compound, system, functional, carbon-13 contact hyperfine coupling [MHz], dipolar ¹³C hyperfine coupling constant T (A∥ = a_iso + 2T) [MHz], N↑ − N↓ in the atom's Voronoi cell [electrons]
4H-SiC, "Cu substitutional on Si, 4H polytype, charge 0, spin 3/2, on the hexagonal site of Si, about C3v symmetry, nucleus: C with 4 Si at 1.88 to 1.89 Å, 4.75 Å from the atom with the most spin, mean of 3 alike", PBEsol on HSE06 geometries, 3.43, 1.31, 0.037